First-principles data

Crystal & Symmetry & Case & Theory & Remark & Calculated widest band gap in the vicinity of the Fermi level [eV] & experimental value \\
\hline
LN-type ZnTiO$_3$ & - & point defect Cr$_\text{Ti}$, 1/8 substitution & DFT (PBEsol) & doubtful & 1.111 & undoped ZnTiO3 (R-3): band gap = 3.1 eV \\
wolframite-type InVO$_4$ & P2/c & point defect Zr$_\text{V}$, 1/4 substitution & N12 & doubtful & 1.135 & - \\